[r2SCAN+rVV10] RbK₂Sc₉Te₁₂ (No. 12): shear modulus G = 27 GPa, Young's modulus E = 67 GPa
[HSE06] SrMg₅P₄ (No. 164): calculated min. direct gap = 2.64 eV, calculated fundamental gap including spin–orbit effects = 1.88 eV, crystal density = 2.61 g/cm³, E_hull (compound itself excluded from the hull) = 22 meV atom⁻¹
[r2SCAN] tetragonal V₅Si₃: formation energy from the elements = -0.62 eV/atom; vs expt.: formation enthalpy = -400 kJ/mol (298 K)
[r2SCAN] HfOSe (No. 198): net magnetic moment μ = 0.00 μB per atom
[r2SCAN] MgTe (F-43m), (110) surface: ionization energy = 6.11 eV
[r2SCAN] ErBO3 (C2/c): formation energy from the elements = -3.40 eV/atom
[r2SCANh] Ca₄Al₂Sb₂Se₃ (No. 166): volume = 27.2 Å^3/atom
[HSE06] LiCu₄Mg₅(SO₄)₅F₅ (No. 2): calculated band gap = 4.28 eV
[r2SCAN+U] LiMg₄AlV₄O₁₀ (No. 2): volume = 9.4 Å^3/atom
[HSE06] Bi₁₂AuTa₃O₂₈ (No. 1), element: H: average binding energy per H atom in the voids = 1.77 eV, volume expansion upon H insertion = 4.9 %, calculated band gap after filling with hydrogen = 1.19 eV
[r2SCAN] MgSc₈In₂₂TcS₄₈ (No. 146): shear modulus G = 29 GPa, Young's modulus E = 79 GPa
[HSE06] HgBeTe₂ (No. 115): calculated min. direct gap = 1.53 eV, calculated fundamental gap including spin–orbit effects = 0.92 eV